Calculated properties

Sm2Fe15Ga2C3 [R-3m] by PBE -> E_form -0.1 eV per atom
Pb2SiGe3 [P3m1] by PET-OMat-S (machine-learned potential) -> E_form 0.2 eV per atom
SnSi6C7 [R3m] by PBE -> E_form 0.0 eV per atom
Mg3SnO4 [Cm] by LDA -> E_form -2.6 eV per atom
AgIn2 [Fm-3m] by PBEsol -> E_form 0.0 eV per atom
LaLi6Sc [R-3m] by LAK (remark: doubtful: it includes the strain energy of another functional's geometry) -> E_form 0.2 eV per atom
SnGeTe2 [P4/mmm] by PBE -> E_form -0.2 eV per atom
In2GaAlS6 [R3], R3 order with 50% unlike pairs by PBEsol -> E_form -0.7 eV per atom
Cs2AgTiF6 [Fm-3m] by PBE -> E_form -2.7 eV per atom
Zr5NbN6 [P-3m1] by PBE -> E_form -1.6 eV per atom
WMoSe6 [P4/mmm] by r2SCAN (remark: doubtful: it includes the strain energy of another functional's geometry) -> E_form 0.2 eV per atom
Ga8P3As2Sb3 [Pm] by LDA -> E_form -0.2 eV per atom